gas-phase ligand exchange Mo((CH3)3CN)2(N(CH3)2)2 + Al(CH3)3 → Mo((CH3)3CN)2(N(CH3)2)(CH3) + Al(N(CH3)2)(CH3)2 / ωB97X-D3(BJ) / ΔS_rxn at 298 K and 1 bar: -10.0 J/(mol K) / ZPE contribution to the enthalpy of reaction: 5.8 kJ mol⁻¹
hydroxylated α-cristobalite SiO₂(101) (single silanols, 4.9 OH/nm²), Mo atom (in C8H19MoN2S; bonded to 2 N and S, and to O of the surface) of the adsorbed product of the step O-Mo(NtBu)2(NMe2)* + H2S → O-Mo(NtBu)2(SH)* + HNMe2 (earlier: Mo(NtBu)2(NMe2)2 binds at O-H and loses NMe2 as HNMe2), adsorbed at an areal density of 0.61/nm² / r²SCAN on r²SCAN+rVV10 geometries (remark: the product may have lower forms) / Bader charge on Mo in the ground state: 2.18 e / Bader charge on Mo in the core-hole state, including the charge of the hole: 1.84 e / adsorbate's uptake of Bader electrons in response to core ionisation (overstates the charge transfer): 0.22
the aqueous oxidation of the Ga-As bond of Ga(OH)2(H2O)-AsH2 (a cluster model of GaAs) by Br2, 3 further explicit waters, etchant at 1 mol/L, an alternative to the lowest path found, multistep oxidation / ωB97M-V/C-PCM//B3LYP-D4 (remark: this method missed its lab check; rough, as a constrained structure stands in for a saddle; the metal has fewer neighbors than in many solids, so may react far more easily than its film; the metal may hold too few waters; ωB97M-V's barriers on metals are below measured ones) / Gibbs free energy barrier at 25 °C (largest rise from the reactants or any preceding minimum): 6.8 kJ mol⁻¹
amorphous In-Ga-Zn-O (In:Ga:Zn = 3:2:1), Zn atom (bonded to 4 O; 3.28 Å from the defect) at interstitial H (charge -1; as H on metal; nearest metals Zn at 1.8 Å, In at 1.8 Å, In at 2.7 Å, Zn at 3.3 Å and Zn at 3.3 Å) / r2SCAN meta-GGA (remark: not checked against measurements; a learned potential made the glass; usually not the lowest form at this charge; without the cell's charged background, about 0.2 eV higher per unit of positive charge; with the core hole its sign may differ) / initial-state ΔBE(Zn 1s) vs. the Zn mean in the defect-free film: -0.03 eV / Zn 1s BE shift (initial state only, same atom, defective minus pristine): -0.05 eV
Mn substituting for Ti at the (113) twin boundary in C54 TiSi₂, areal solute density 2.79 atoms/nm², lattice parameters ordered a < b < c / DFT-LDA (remark: the functionals differ on the solute's moment) / μ(Mn solute): 0.00 μB
bond-breaking step HCOOH* → HCOO* + H* on oxygen-precovered ruthenium (101̄5), 8.9 O nm⁻², lateral cell area: 1.35 nm² / optB88-vdW//rev-vdW-DF2 (remark: the same calculation in rev-vdW-DF2 missed its lab check on clean surfaces' barriers; the layer rearranges into a higher form than its reference, and a lower one may exist; the search may have missed a lower arrangement of the layer; any barrier to entering the layer is left out) / transition-state energy referenced to the vapour-phase reactant: -0.11 eV
c-HfO₂ (111) slab in vacuum (Fm-3m, 5 cation layers), 4 H₂O adsorbed on each surface per 44 Å² cell / r²SCAN on r²SCAN+rVV10 geometries (remark: not checked against measurements; the film left that phase as it relaxed, and what it became depends on the search; sensitive to the arrangement of H) / vacuum-level difference ΔE_vac between the two sides (absolute value): 0.00 eV
α-PdCl2(110), reaction Pd* + 2 Cl* + CF3COOH(g) → Pd vacancy + PdCl(CF3COO)(g) + HCl(g) at a top Pd atom (originally bonded to 4 Cl), 1.55 nm² cell / RPBE//r²SCAN+rVV10 (remark: r2SCAN+rVV10 missed its lab check on which materials etch) / overall reaction energy per atom removed: 2.62 eV